Simulation summary

Q: What does DFT (PBEsol) give for BaSrO$_{2}$ (P4/mmm, No. 123) (external pressure of 12 GPa)?
A: The change in volume is -10.52 %.

Task: estimate the DFT (PBEsol) result for TaSbO$_{5}$ (I4mm, No. 107) (external pressure of 6 GPa).
Answer: change in volume -4.586 %

Q: What does PBE+D3(BJ) give for LiMo$_{3}$S$_{6}$ (P-3m1, No. 164) (external pressure of 4.5 GPa)?
A: The change in volume is -5.796 %.

Task: estimate the DFT (PBEsol) result for In4ScAlN6 (P3m1) (at 5 GPa).
Answer: change in volume -3.137 %

Q: What does DFT (PBEsol) give for Co$_{3}$NiSi$_{4}$ (R3, No. 146) (external pressure of 1.5 GPa)?
A: The change in volume is -0.629 %.

Q: What does DFT (PBEsol) give for niccolite (nickel monoarsenide) (external pressure of 2.5 GPa)?
A: The change in volume is -1.544 %.

Task: estimate the DFT (PBEsol) result for Ga$_{5}$P$_{4}$As (R3m, No. 160) (external pressure of 2 GPa).
Answer: change in volume -2.292 %

Task: estimate the DFT (PBEsol) result for InGaAl2N4 (I-4) (pressurized to 10 GPa).
Answer: change in volume -4.894 %

Task: estimate the DFT (PBE) result for gamma-pentaniobium trisilicide (external pressure of 6 GPa).
Answer: change in volume -2.983 %

Task: estimate the DFT (PBE) result for W$_{2}$AuAl$_{5}$ (P4/mmm, No. 123) (external pressure of 10 GPa).
Answer: change in volume -5.558 %

Task: estimate the DFT (r2SCAN) result for Ta$_{2}$NbCo$_{9}$ (P-3m1, No. 164) (external pressure of 7.5 GPa).
Answer: change in volume -2.638 %

Task: estimate the DFT (r2SCAN) result for sigma-phase Ta$_{2}$Al (external pressure of 7.5 GPa).
Answer: change in volume -3.700 %

Q: What does DFT (PBEsol) give for CsInCl$_{4}$ (P4$_{2}$/nmc, No. 137) (external pressure of 8 GPa)?
A: The change in volume is -28.41 %.

Task: estimate the DFT (LDA) result for GaGeSbSe4 (I-4m2) (at 3 GPa).
Answer: change in volume -4.188 %

Q: What does DFT (PBEsol) give for BaAl$_{2}$SnO$_{6}$ (R32, No. 155) (external pressure of 2.5 GPa)?
A: The change in volume is -1.533 %.

Q: What does DFT (PBEsol) give for AuSbS$_{2}$ (P3m1, No. 156) (external pressure of 1 GPa)?
A: The change in volume is -1.923 %.